DFT results

PBEsol+U predicts that IGZO (R3m) has a calculated direct gap E_g,dir of 1.578 eV. As measured, InGaZnO4 (R-3m) has a band gap of 3.5 eV (single crystal). PW91 gives CdZnTe2 (P-4m2) a calculated direct gap E_g,dir of 0.733 eV.